When YCuZnAl2 (I4mm) is calculated with PET-OMat-S (machine-learned potential) (remark: without LO-TO splitting), the maximum zone-center phonon frequency (no LO-TO splitting) is 304 cm^-1.
We ran DFT-PBEsol on KAgC2 (P4_2/mmc) and found that its atomic volume is 24.0 Å³/atom.